First-principles data

compound & case & functional & remark & result \\
\hline
gaseous InH2(NMe2) & name: (dimethylamido)dihydridoindium & ωB97M-V//ωB97X-D3(BJ) & - & In 5p character of the excess-electron orbital in the relaxed anion 60 %; In 5s character of the excess-electron orbital in the relaxed anion 16 %; H 1s character of the excess-electron orbital in the relaxed anion 10 %; N 2p character of the excess-electron orbital in the relaxed anion 9 %; added-electron orbital character not attributable to occupied free-atom shells (geometry-optimized anion) 5 %; excess-electron orbital RMS radius (optimised anion) 2.3 Å \\
substitutional B on one Al site 2.3 Å below the Al-terminated θ-CuAl2(001) surface & B moves off-site on relaxation & BEEF-vdW on rescaled rev-vdW-DF2 geometries & the same calculation in rev-vdW-DF2 missed its lab check on pure metals; metastable, as a structure with a displaced host atom lies lower; reference state: run without spin, though it may be magnetic & segregation energy relative to the equivalent site 4.7 Å below the surface (negative if this site is favored) 0.08 eV \\